crystal	system	theory	remark	mean electron affinity χ of the two faces, referenced to the bulk conduction band minimum [eV]
substrate-free Hf0.5Zr0.5O2 film with a thickness of 6 cation layers, cut parallel to the (010) plane of the polar Pca21 crystal	polar axis c, Hf and Zr in alternate planes, with 2 × (O replaced by 2 F) on each face per 27 Å² cell	one-shot HSE06 on r2SCAN+rVV10 orbitals and geometries	not checked against measurements; it may have no barrier to the lower form; only metastable; the k-mesh can miss a band edge	2.72
free-standing HfO2 slab (parent phase: monoclinic P21/c, orientation: (011), cation layers: 4)	bare	HSE06 on r2SCAN+rVV10 geometries	not checked against measurements; the k-mesh can miss a band edge	1.41
substrate-free ZrO2 film with a thickness of 6 cation layers, cut parallel to the (100) plane of the polar Pca21 crystal	polar axis c, with 2 NH3 taken up on each face per 26 Å² cell	HSE06 on r2SCAN+rVV10 geometries	not checked against measurements; sensitive to the arrangement of H; the k-mesh can miss a band edge	-0.52